{"compound": "chalcopyrite CuInS2", "space_group": "I-42d, tetragonal", "system": "Ru-for-In substitution, 1/8 substitution", "method": "SOGGA11", "remark": "doubtful: it includes the strain energy of another functional's geometry", "substitution energy E_sub [eV]": 2.0}
{"compound": "Ba4Sr2Ca3", "space_group": "C2/m, monoclinic", "method": "DFT-HSE06", "theoretical electronic band gap [eV]": 0.0}
{"compound": "PtAg", "system": "(10-11)-cut slab, t_film ≈ 9 Å, surface ∥ parent {20-21}_hex, Cu replacing the outermost Ag", "method": "DFT (LDA)", "workfunction [eV]": 5.0}
{"compound": "Al4Te3S", "space_group": "Pm-3m", "method": "PET-OMat-S (machine-learned potential)", "volume per atom [Å3/atom]": 24}